Calculated properties

crystal  symmetry  case  method  remark  result
clean (2×2)-reconstructed AlN(000-1) with aluminum adatoms  -  reaction Al(CH3)3(g) → Al(CH3)2* + CH3* (dissociative adsorption; Al(CH3)2 goes to the N rest atom and CH3 to the Al adatom) at an adatom and the nearest rest atom (bare Al and bare N), 1.00 nm² cell  r2SCAN+rVV10  this method missed its lab check on barriers  activation energy from the adsorbed state 0.07 eV; TS energy vs. separated reactants -3.49 eV
hafnium nitride  Fm-3m  substitutional In on the N site (In_{N}), rich limits set by the pure elements or spontaneous vacancies, ignoring other compounds  PBEsol on r2SCAN geometries  not checked against measurements  dissolution energy of In from bulk In (Hf-rich) 7.63 eV; dissolution energy of In from bulk In (N-rich) 9.53 eV
ZrSiO4  I41/amd  N on O's site next to P on Si's site, charge +1, spin 1/2, about Cs symmetry, nucleus: Zr with 7 O at 2.12 to 2.42 Å and 1 N at 2.33 Å, 2.33 Å from the atom with the most spin  DD-PBE0 on HSE06 geometries  the isotropic part is numerically unsure by about 3 MHz; the isotropic part lacks core polarization  ⁹¹Zr isotropic hyperfine coupling constant 8.24 MHz
bare Rh(111)  -  Cl atom (bonded to 3 Rh of the surface; one of 2 alike) of the adsorbed product of the step SiH2Cl* → SiH2* + Cl* (earlier: SiH2Cl2 dissociates at its bond to Cl), coverage 1.01 per nm²  PBEsol ΔSCF on r2SCAN+rVV10 geometries  not checked against measurements; the product may have lower forms  Cl 2p3/2 BE shift (after adding the work function of the surface without adsorbates, reference: Cl attached to Si in SiH2Cl2 vapor) -2.51 eV
α-alumina  -  substitutional Ta on the Al site (Ta_{Al}), neutral, 2 unpaired electrons, averaged over directions  HSE06 (partly with r2SCAN force constants) + T-matrix and Boltzmann transport  the same calculation in r2SCAN missed its lab check; leaves out scattering by the defect's spin or reorientation; may not be converged in the phonon mesh; the force constants are rough  defect concentration for a 10% reduction in lattice thermal conductivity at 300 K 1.2e+19 cm^-3; defect concentration for a 50% reduction in lattice thermal conductivity at 300 K 2.2e+20 cm^-3
gallium phosphide  -  Si–Te complex (Si_{Ga}–Te_{P}), charge +1, spin 1/2, about C3v symmetry, nucleus: P with 4 Ga at 2.36 Å, 5.52 Å from the atom with the most spin, mean of 3 alike  hybrid DFT (HSE06)  this charge is never the stable one; the isotropic part lacks core polarization  isotropic component of the phosphorus-31 hyperfine tensor 44.0 MHz; b(³¹P) (A∥ = a + 2b) 3.26 MHz
amorphous mixed oxide of indium, gallium and zinc in the atomic proportions 2:1:2  -  O atom (neighbours In at 2.09 Å (which has 4 O), In at 2.12 Å (5 O), Zn at 2.17 Å (4 O), In at 2.18 Å (5 O); 2.32 Å from the defect) at an O vacancy (charge +2; the missing O was bonded to 2 In, 1 Ga and 1 Zn; nearest metals Ga at 2.1 Å, Zn at 2.4 Å, In at 2.4 Å, In at 2.7 Å and Ga at 3.0 Å)  LAK ΔSCF on r2SCAN geometries  not checked against measurements; a learned potential made the glass; includes a lasting rearrangement of the glass; without the cell's charged background, about 0.2 eV higher per unit of positive charge  O 1s XPS binding energy shift vs. the mean over O atoms in the defect-free film 0.49 eV
amorphous mixed oxide of indium, gallium and zinc in the atomic proportions 2:3:1  -  O atom (neighbours Ga at 1.89 Å (which has 5 O), Zn at 2.12 Å (5 O), In at 2.24 Å (6 O), In at 2.33 Å (6 O)), defect-free, quenched sample 3, 1 eV broadening, energy scale calibrated to ZnO's measured peak  r2SCAN with a full core hole  not checked against measurements; a learned potential made the glass  O K-edge σ_abs at peak 1 of 2 1.07 Mb; O K-edge XAS peak cross-section (peak 2 of 2) 1.01 Mb
gas-phase reaction Cr(CO)5(NMe3) → Cr(CO)5 + NMe3  -  -  a collision-limit estimate on ωB97M(2)//PBE0-D3(BJ)  not checked against measurements  upper bound on log10(k∞/s⁻¹) at 200 °C 2.0; upper bound on log10(k∞/s⁻¹) at 300 °C 4.8; upper bound on log10(k∞/s⁻¹) at 400 °C 6.8
cubic yttrium oxide  -  F–Hf complex (F_{O}–Hf_{Y}), charge -1, spin 1/2, on the Y site with 6 O at a mean 2.28 Å, about C1 symmetry, nucleus: O with 4 Y at 2.22 to 2.30 Å, 4.07 Å from the atom with the most spin  r2SCAN on HSE06 geometries  -  ¹⁷O quadrupole coupling constant 1.00 MHz; spin density integrated over the atom's Voronoi cell 0.069 electrons
free-standing (01-11) film of 6 cation layers cut from hexagonal (P-3m1) La2O3  -  indexed on a 3.9 × 3.9 × 6.1 Å cell, 2×1 cell, with 1 × (O replaced by 2 Cl) on each face per 55 Å² cell  r2SCAN+rVV10  not checked against measurements  surface stress σs parallel to the 7.86 Å side of the cell (+ tensile, − compressive) 1.25 N/m; surface stress component perpendicular to the 7.86 Å axis (positive in tension) 0.07 N/m; absolute shear surface stress along the 7.86 Å lattice vector 0.20 N/m
amorphous InGaZnO4 with 6.9 OH per nm²  -  band of the O-H stretch of hydrogen-bonded OH bonded to Sn (one mode per cell) at the reacting site after the step O-SnMe3* + H2O → O-SnMe2(OH)* + CH4 (earlier: SnMe4 binds at O-H and loses Me as CH4), 1.2 nm² cell  DFT (PBEsol)  not checked against measurements; one small patch, and a learned potential made the glass; another conformer than in r2SCAN+rVV10; the product may have lower forms; rough, from few k-points  sum of the two in-plane components of the infrared intensity per cell 1900 km/mol
Ru(0001)-p(2×2)-O (θ = 1/4, hcp sites)  -  surface O atom (bonded to 2 Ru, and to Mo of the adsorbate; 0.5 Å above the adsorbate-free surface's top heavy atom) beside intact adsorbed Mo(C6H6)2, coverage 0.99 per nm²  PBEsol ΔSCF on r2SCAN+rVV10 geometries  its lab check passed, but had no case like this; partly dissociated, with a bond stretched by over 18%; at best metastable, as a reacted form is lower; a bond of the surface opens  O 1s core-level binding energy relative to EF (calibrated against one experimental peak) 530.51 eV
low quartz (silica)  -  Ge–S complex (Ge_{Si}–S_{O}), charge -1, spin 1/2, about C1 symmetry, nucleus: O with 1 Si at 1.59 Å and 1 Ge at 1.84 Å, 1.84 Å from the atom with the most spin  hybrid DFT (HSE06)  a lower, rearranged state exists  ¹⁷O principal hyperfine coupling constant (smallest in magnitude) -102 MHz; ¹⁷O A-tensor eigenvalue of intermediate magnitude -102 MHz; ¹⁷O A-tensor eigenvalue of largest magnitude -174 MHz; core correction A1c to the ¹⁷O Fermi-contact hyperfine coupling 18.3 MHz
Pca21-phase Hf0.5Zr0.5O2 doped with 6.25% Al and 3.12% Ti (cation-site basis) and containing 1.56% compensating O vacancies (O-site basis)  -  stress-free, one quasi-random Zr15Hf14Al2TiO63 cell, single domain, axis 1 the long one and 3 along the polarization as counted from fluorite  DFT (LDA)  not checked against measurements  elastic constant C44 74 GPa; elastic constant C55 70 GPa; elastic constant C66 109 GPa
tantalum hemicarbide  P-3m1  vacancy-assisted Be migration, on Ta's site, paired with a vacancy of Ta  PBEsol on r2SCAN geometries  not checked against measurements  binding energy of the solute–vacancy pair (positive values mean binding) 1.03 eV
gas-phase ligand exchange SiF4 + Al(N(CH3)2)3 → SiF3N(CH3)2 + Al(N(CH3)2)2F  -  -  collision theory for hard spheres 5 Å across  not checked against measurements; no saddle was found, and the real rate may be far lower  upper limit to log₁₀ k at 100 °C (high-pressure limit, k in cm³ molecule⁻¹ s⁻¹) -9.6; upper limit to log₁₀ k at 200 °C (high-pressure limit, k in cm³ molecule⁻¹ s⁻¹) -9.5; upper limit to log₁₀ k at 300 °C (high-pressure limit, k in cm³ molecule⁻¹ s⁻¹) -9.5; upper limit to log₁₀ k at 400 °C (high-pressure limit, k in cm³ molecule⁻¹ s⁻¹) -9.4
amorphous In-Zn-O with In:Zn = 1:3  -  Zn atom (bonded to 4 O at 1.95 to 2.16 Å), defect-free, quenched sample 5  DFT (r2SCAN)  such values missed their lab check; a learned potential made the glass  ⁶⁷Zn quadrupolar coupling constant C_Q 25.9 MHz; asymmetry parameter η of the electric field gradient tensor 0.49
N in-diffusion at Si-terminated tetragonal WSi2(112)  -  the most weakly bound atom of an adsorbed layer of 4.8 N atoms/nm² (4 per cell), with the others left on the surface, from its most stable site on the surface to that up to 2.15 Å deep  RPBE + harmonic transition-state theory on rescaled rev-vdW-DF2 geometries and vibrations  not checked against measurements; the saddle leads to a state with a displaced host atom  log₁₀ rate constant (s⁻¹) at 200 °C -7.3; log₁₀ rate constant (s⁻¹) at 300 °C -3.7; log₁₀ rate constant (s⁻¹) at 400 °C -1.3
antipolar orthorhombic (Pbca) Hf0.5Zr0.5O2 with Ba on 3.12% of the cation sites and compensating vacancies on 1.56% of the O sites  -  clamped to the polar phase's (111) plane at 0% biaxial strain, in its own lowest orientation, one quasi-random Zr16Hf15BaO63 cell  HSE06 on r2SCAN+rVV10 geometries  not checked against measurements  calculated electronic band gap (counting any defect levels) 5.5 eV
amorphous mixed oxide of indium, gallium and zinc in the atomic proportions 10:1:1  -  In atom (bonded to 5 O at 2.09 to 2.30 Å), defect-free, quenched sample 6  HSE06 on r2SCAN geometries  such values missed their lab check, which had only other elements; a learned potential made the glass  ¹¹⁵In NMR quadrupolar coupling parameter C_Q -265 MHz
amorphous mixed oxide of indium, gallium and zinc in the atomic proportions 2:1:1  -  O atom (neighbours Ga at 1.83 Å (which has 4 O), In at 2.13 Å (5 O), In at 2.16 Å (5 O)), defect-free, quenched sample 7, 1 eV broadening, energy scale calibrated to ZnO's measured peak  LAK with a full core hole on r2SCAN geometries  not checked against measurements; a learned potential made the glass  O K-edge σ_abs at peak 1 of 4 1.01 Mb; O K-edge XAS peak cross-section (peak 2 of 4) 0.99 Mb; photoabsorption cross-section σ at the 3rd of 4 O K-edge peaks 0.75 Mb; maximum cross-section of the 4th of 4 peaks in the O K-edge absorption spectrum 0.43 Mb
ZnF2(110) + 1 ZnF2 unit  -  ligand transfer F* + Sn(acac)2 → acac* + SnF(acac), which hands acac to the added Zn atom (originally bonded to 5 F), 1.65 nm² cell  r2SCAN+rVV10  the saddle covers only a later part of the step  ZPE correction to the activation energy (from the start of the reaction path) -0.01 eV; ΔZPE of the transition state relative to the separated reactants -0.01 eV
antipolar orthorhombic (Pbca) HfO2 doped with 6.25 cat.% Ti  -  clamped to the polar phase's (111) plane at -2% biaxial strain, in its own lowest orientation, one quasi-random Hf30Ti2O64 cell  r2SCAN+rVV10  not checked against measurements  pseudocubic lattice parameter, shortest axis 4.941 Å; median of the three pseudocubic lattice parameters 4.999 Å; length of the longest pseudocubic cell edge 5.171 Å